* 4H-carborundum, substitutional Hg on the Si site, 4H polytype, charge +1, spin 3/2, on the hexagonal site of Si, about C3v symmetry, nucleus: Hg with 4 C at 2.18 to 2.19 Å, part of the defect, 2.18 Å from the atom with the most spin: r²SCAN on HSE06 geometries (remark: the isotropic part lacks core polarization) isotropic ¹⁹⁹Hg hyperfine coupling a -1047 MHz, anisotropic ¹⁹⁹Hg hyperfine constant b (A∥ = a + 2b) 0.18 MHz